Calculated properties

Q: What does LAK on r2SCAN geometries give for a Ga atom (neighbours O at 1.81, 1.87 and 1.89 Å; nearest metal In at 2.93 Å; 2.34 Å from the defect) with the most spin in its sphere at an O vacancy holding one H (charge 0; as H on metal; the missing O was bonded to 1 In, 1 Ga and 2 Zn; nearest metals Zn at 1.7 Å, In at 2.1 Å, Ga at 2.3 Å, Zn at 2.4 Å and In at 3.4 Å) in amorphous InGaZnO4 cooled from the melt at 270 K/ps (remark: a learned potential made the glass; it may ionize in a larger cell; this form is never the stable one in HSE06)?
A: The s-orbital spin population in the atom's PAW sphere is 0.079 electrons, the atomic p spin population (PAW sphere) is 0.086 electrons and the d-orbital spin population in the atom's PAW sphere is 0.013 electrons.